DFT results

amorphous InGaZnO4 with 6.9 OH per nm², surface Zn atom (bonded to 3 O, and to O of the adsorbate; 0.9 Å below the adsorbate-free surface's top heavy atom) beside the adsorbed product of the step O-AlMeCl* + H2O → O-AlCl(OH)* + CH4 (earlier: AlMe2Cl monomer binds at O-H and loses Me as CH4), coverage 0.86 per nm² by r²SCAN+rVV10 (remark: one small patch, and a learned potential made the glass; the surface is metastable, as it has a lower form; the product may have lower forms) → shortest Zn-O bond distance 1.85 Å, length of the longest zinc–oxygen bond 2.02 Å, zinc–oxygen bond distance to the adsorbate 2.19 Å